rigid-ion Morse (force field) predicts that TiGeSiO6 (space group P2) (-3% biaxial strain in the (001) plane) has an elastic strain energy of 13.92 meV per atom and an average of the two in-plane principal stresses (tension taken as positive) of -4.472 GPa. GGA-PBE predicts that ordered In0.5Ga0.5Sb (space group P3m1) (under uniaxial strain of +2% in the [1-100] direction) has an elastic strain energy of 2.423 meV per atom and a stress along the uniaxial loading direction (positive for tension) of 1.176 GPa. Stillinger-Weber (force field) predicts that Cd2ZnSSe2 (space group Cm) (+2% (100) biaxial strain, out-of-plane dimension fixed) has an elastic strain energy of 8.824 meV per atom and an average of the two in-plane principal stresses (tension taken as positive) of 2.743 GPa. GGA-PBEsol gives stannite Cu2HgGeS4 (space group I-42m) (ε_biax = -1% in the (001) plane) an elastic strain energy of 1.128 meV per atom and an average of the two in-plane principal stresses (tension taken as positive) of -0.854 GPa. PET-OMat-S (machine-learned potential) predicts that Pb6S5Se (space group C2/m) (-1.5% biaxial strain in the (001) plane) has an elastic strain energy of 2.971 meV per atom and an average of the two in-plane principal stresses (tension taken as positive) of -1.179 GPa. MACE-MPA-0 (machine-learned potential) predicts that Ga2Al2N2AsP (space group P2) (ε_biax = +1.5% in the (001) plane) (remark: doubtful: it relaxed to a cell whose proportions differ from the given one's by over 8%) has an elastic strain energy of 2.660 meV per atom and an average of the two in-plane principal stresses (tension taken as positive) of 1.780 GPa. MEAM (force field) predicts that MnFe2Ni9 (space group P-3m1) (ε_biax = -3% in the (0001) plane) has an elastic strain energy of 25.32 meV per atom and an average of the two in-plane principal stresses (tension taken as positive) of -12.98 GPa. DFT-LDA gives Sc2YInO6 (space group R3) (+1.5% (0001) biaxial strain, out-of-plane dimension fixed) an elastic strain energy of 7.217 meV per atom and an average of the two in-plane principal stresses (tension taken as positive) of 6.745 GPa. GGA-PBE predicts that ordered Pb3P0.5As1.5 (space group R-3m) (ε_biax = +1.5% in the (0001) plane) has an elastic strain energy of 1.737 meV per atom and an average of the two in-plane principal stresses (tension taken as positive) of 0.582 GPa. PBE+D3(BJ) gives AlAsS2Se2 (space group P-4) (under uniaxial strain of +1% in the [110] direction) an elastic strain energy of 0.052 meV per atom and a stress along the uniaxial loading direction (positive for tension) of 0.082 GPa. SevenNet-l3i5 (machine-learned potential) predicts that In2Ga2Al3P7 (space group I-4m2) (-2% uniaxial strain along [001]) has an elastic strain energy of 1.978 meV per atom and a stress along the uniaxial loading direction (positive for tension) of -1.379 GPa. GGA-PBE gives ordered Sn0.125Si0.375Ge0.5 (space group Amm2) (ε_biax = -2% in the (001) plane) an elastic strain energy of 7.626 meV per atom and an average of the two in-plane principal stresses (tension taken as positive) of -2.567 GPa. DFT-LDA gives Sn2Sb2Se5 (space group Cm) (-3% [100] uniaxial strain, lateral dimensions fixed) an elastic strain energy of 6.534 meV per atom and a stress along the uniaxial loading direction (positive for tension) of -2.717 GPa. PET-OMat-S (machine-learned potential) gives ordered W0.5Mo0.5 (space group Cmmm) (under uniaxial strain of +1.6% in the [001] direction) an elastic strain energy of 3.951 meV per atom and a stress along the uniaxial loading direction (positive for tension) of 4.984 GPa. PET-MAD-S 1.6 (machine-learned potential) gives Hf3MoN4 (space group Pmn21) (+2.4% uniaxial strain along [001]) an elastic strain energy of 8.847 meV per atom and a stress along the uniaxial loading direction (positive for tension) of 10.46 GPa. GGA-PBEsol gives rock-salt KF (under uniaxial strain of +0.5% in the [111] direction) an elastic strain energy of 0.019 meV per atom and a stress along the uniaxial loading direction (positive for tension) of 0.181 GPa.